Simulation summary

The band of the symmetric Si-H stretch of SiH3 bonded to Sn (one mode per cell) at the reacting site after the step SiH4(g) → SiH3* + H* (at the two atoms of one dimer (bare Si and bare Sn)) on adsorbate-free Si(001)-(2x1) (in-plane cell area of 2.4 nm²) was studied in PBEsol (remark: the product may have lower forms), where its average bond length for the stretching mode equals 1.499 angstrom.
The band of the O-H stretch of hydrogen-bonded OH bonded to Si (the higher in wavenumber of 2 such; one mode per cell) at the reacting site after the step O-SiH3* + H2O → O-SiH2(OH)* + H2 (earlier: SiH3(NiPr2) binds at O-H and loses NiPr2 as HNiPr2) on SiO2(101) (α-cristobalite, 4.9 single silanols/nm²) (in-plane cell area of 1.6 nm²) was studied in rev-vdW-DF2 (remark: the product may have lower forms), where its average bond length for the stretching mode equals 0.984 angstrom.